At the LAK on r²SCAN geometries level, an O atom (bonded to 3 In and 1 Ga; 3.11 Å from the defect) at an O vacancy holding one H (charge +1; as H on metal; the missing O was bonded to 1 In, 1 Ga and 1 Zn; nearest metals In at 1.7 Å, Zn at 2.1 Å, Ga at 2.4 Å, In at 3.2 Å and In at 3.4 Å) in amorphous In-Ga-Zn oxide (In:Ga:Zn = 2:3:1) (remark: such values missed their lab check; a learned potential made the glass; includes a lasting rearrangement of the glass; the sign means little, as η is near 1) shows a ¹⁷O C_Q of 2.27 MHz.

At the r2SCAN meta-GGA level, an O atom (bonded to 4 Zn; 3.51 Å from the defect) at an O vacancy holding one H (charge -1; as H on metal; the missing O was bonded to 1 Ga and 3 Zn; nearest metals Zn at 1.5 Å, Ga at 1.7 Å, Zn at 2.0 Å, Zn at 2.3 Å and Ga at 3.5 Å) in amorphous In-Ga-Zn oxide (In:Ga:Zn = 1:3:6) (remark: such values missed their lab check; a learned potential made the glass; metals trap two of the electrons, and in HSE06 such forms are almost never as stable as charge +1) shows a ¹⁷O C_Q of 2.03 MHz and an asymmetry parameter of the nuclear quadrupole interaction of 0.14.

At the r2SCAN meta-GGA level, an O atom (neighbours Ga at 1.88 Å (which has 4 O), Ga at 1.92 Å (3 O), Ga at 2.01 Å (5 O); 2.69 Å from the defect) at an O vacancy holding one H (charge -1; as H on metal; the missing O was bonded to 2 In and 1 Ga; nearest metals In at 1.9 Å, In at 1.9 Å, Ga at 1.9 Å, In at 3.3 Å and Ga at 3.5 Å) in amorphous In-Ga oxide (In:Ga = 1:2) (remark: such values missed their lab check; a learned potential made the glass; metals trap two of the electrons, and in HSE06 such forms are almost never as stable as charge +1) shows a ¹⁷O C_Q of 2.91 MHz and an asymmetry parameter of the nuclear quadrupole interaction of 0.23.

According to LAK on r²SCAN geometries, an O atom (bonded to 1 In and 3 Zn; 3.70 Å from the defect) at interstitial H (charge -1; as a hydroxyl; nearest metals Zn at 2.0 Å, Zn at 2.3 Å, Zn at 2.5 Å, Zn at 2.5 Å and Zn at 2.8 Å) in amorphous In-Zn oxide (In:Zn = 1:5) (remark: such values missed their lab check; a learned potential made the glass; it may ionize in a larger cell; metals trap two of the electrons, and in HSE06 such forms are almost never as stable as charge +1) has a ¹⁷O C_Q of 1.56 MHz.

According to r2SCAN meta-GGA, an O atom (bonded to 1 In and 2 Ga; 3.99 Å from the defect) at interstitial H (charge -1; as a hydroxyl; nearest metals Ga at 2.6 Å, Ga at 2.7 Å, Ga at 2.8 Å, Ga at 2.9 Å and Ga at 3.0 Å) in amorphous In-Ga mixed oxide with a molar In-to-Ga ratio of 1:5 (remark: such values missed their lab check; a learned potential made the glass; metals trap two of the electrons, and in HSE06 such forms are almost never as stable as charge +1; includes a lasting rearrangement of the glass) has a ¹⁷O C_Q of 5.10 MHz and an asymmetry parameter of the nuclear quadrupole interaction of 0.54.

According to r2SCAN meta-GGA, an O atom (bonded to 1 In, 1 Ga and 1 Zn; to 2 In and 2 Zn without the defect; 2.77 Å from the defect) at interstitial H (charge -1; as a hydroxyl; nearest metals Zn at 2.4 Å, Ga at 2.4 Å, In at 2.7 Å, Zn at 2.8 Å and Zn at 2.8 Å) in amorphous 1:3:2 indium-gallium-zinc oxide (remark: such values missed their lab check; a learned potential made the glass; metals trap two of the electrons, and in HSE06 such forms are almost never as stable as charge +1) has a ¹⁷O C_Q of 4.06 MHz and an asymmetry parameter of the nuclear quadrupole interaction of 0.14.

According to r2SCAN meta-GGA, an O atom (bonded to 2 Ga and 1 Zn; 3.10 Å from the defect) (the higher in coupling of 2 such) at interstitial H (charge +1; as a hydroxyl; nearest metals Zn at 2.4 Å, Ga at 2.4 Å, Ga at 2.6 Å, Zn at 2.6 Å and Ga at 2.8 Å) in amorphous Ga-Zn oxide (Ga:Zn = 2:1) (remark: such values missed their lab check; a learned potential made the glass; includes a lasting rearrangement of the glass) has a ¹⁷O C_Q of 5.41 MHz and an asymmetry parameter of the nuclear quadrupole interaction of 0.84.

At the HSE06 on r²SCAN geometries level, an O atom (bonded to 2 In, 1 Ga and 1 Zn; 3.85 Å from the defect) at interstitial H (charge +1; as a hydroxyl; nearest metals In at 2.5 Å, In at 2.6 Å, In at 2.6 Å, In at 2.7 Å and Ga at 2.8 Å) in amorphous 4:1:1 indium-gallium-zinc oxide (remark: such values missed their lab check; a learned potential made the glass) shows a ¹⁷O C_Q of -3.52 MHz.

At the r2SCAN meta-GGA level, an O atom (bonded to 3 In and 1 Ga; 3.70 Å from the defect) at an O vacancy (charge +2; the missing O was bonded to 2 In and 2 Zn; nearest metals Zn at 2.1 Å, In at 2.2 Å, In at 2.4 Å, Zn at 3.1 Å and In at 3.8 Å) in amorphous In-Ga-Zn oxide (In:Ga:Zn = 3:1:1) (remark: such values missed their lab check; a learned potential made the glass) shows a ¹⁷O C_Q of 3.66 MHz and an asymmetry parameter of the nuclear quadrupole interaction of 0.78.

According to HSE06 on r²SCAN geometries, an O atom (bonded to 1 In and 2 Ga; 3.37 Å from the defect) at an O vacancy holding two H (charge 0; as two H on metals; the missing O was bonded to 1 In, 1 Ga and 2 Zn; nearest metals Zn at 1.9 Å, Zn at 2.0 Å, In at 2.2 Å, Ga at 2.3 Å and Ga at 3.6 Å) in amorphous 1:4:1 indium-gallium-zinc oxide (remark: such values missed their lab check; a learned potential made the glass; includes a lasting rearrangement of the glass) has a ¹⁷O C_Q of 5.66 MHz.

At the LAK on r²SCAN geometries level, an O atom (bonded to 3 In; to 4 In without the defect; 2.97 Å from the defect) at interstitial H (charge -1; as a hydroxyl; nearest metals In at 2.7 Å, In at 2.7 Å, In at 2.9 Å, In at 3.3 Å and In at 3.3 Å) in amorphous In-Zn oxide (In:Zn = 5:1) (remark: such values missed their lab check; a learned potential made the glass; metals trap two of the electrons, and in HSE06 such forms are almost never as stable as charge +1; includes a lasting rearrangement of the glass) shows a ¹⁷O C_Q of 2.09 MHz.

According to r2SCAN meta-GGA, an O atom (bonded to 4 Zn at 1.90 to 2.06 Å) in amorphous In-Zn mixed oxide with a molar In-to-Zn ratio of 1:3 (pristine, quenched model 5) (remark: such values missed their lab check; a learned potential made the glass) has a ¹⁷O C_Q of 2.03 MHz and an asymmetry parameter of the nuclear quadrupole interaction of 0.17.